DFT results

1. SrScO(BO3) (Pnma, orthorhombic): G0W0@r²SCAN (with r²SCAN's spin-orbit coupling added) theoretical spin-orbit-corrected G0W0 minimum direct gap 7.18 eV, theoretical G₀W₀+SOC gap difference Eg(direct) − Eg(fundamental) 0.00 eV
2. ordered MgTe0.25Se0.75 (R3m, rhombohedral): G0W0@r²SCAN (with r²SCAN's spin-orbit coupling added) theoretical spin-orbit-corrected G0W0 minimum direct gap 3.12 eV, theoretical G₀W₀+SOC gap difference Eg(direct) − Eg(fundamental) 0.00 eV
3. RbLaS2 (R-3m, rhombohedral): G0W0@r²SCAN (with r²SCAN's spin-orbit coupling added) theoretical spin-orbit-corrected G0W0 minimum direct gap 4.35 eV, theoretical G₀W₀+SOC gap difference Eg(direct) − Eg(fundamental) 0.27 eV
4. SrCaPb (Pnma, orthorhombic): G0W0@r²SCAN (with r²SCAN's spin-orbit coupling added) theoretical spin-orbit-corrected G0W0 minimum direct gap 0.61 eV, theoretical G₀W₀+SOC gap difference Eg(direct) − Eg(fundamental) 0.00 eV
5. Ba3Ti3O6(BO3)2 (P-62m): G0W0@r²SCAN (with r²SCAN's spin-orbit coupling added) theoretical spin-orbit-corrected G0W0 minimum direct gap 4.68 eV, theoretical G₀W₀+SOC gap difference Eg(direct) − Eg(fundamental) 0.56 eV
6. In2AlN3 (Cmc21): G0W0@r²SCAN (with r²SCAN's spin-orbit coupling added) theoretical spin-orbit-corrected G0W0 minimum direct gap 2.20 eV, theoretical G₀W₀+SOC gap difference Eg(direct) − Eg(fundamental) 0.00 eV
7. cristobalite-like GeSe2 (I-42d, tetragonal): G0W0@r²SCAN (with r²SCAN's spin-orbit coupling added) theoretical spin-orbit-corrected G0W0 minimum direct gap 2.92 eV, theoretical G₀W₀+SOC gap difference Eg(direct) − Eg(fundamental) 0.43 eV
8. ordered InAs0.25P0.75 (I-42m, tetragonal): G0W0@r²SCAN (with r²SCAN's spin-orbit coupling added) theoretical spin-orbit-corrected G0W0 minimum direct gap 1.05 eV, theoretical G₀W₀+SOC gap difference Eg(direct) − Eg(fundamental) 0.00 eV